{"compound": "alpha-SnO", "space_group": "P4/nmm, No. 129", "system": "As_i", "method": "HSE06 hybrid DFT", "distance from the As atom to its nearest neighbour, Sn (charge -1) [Å]": 2.36}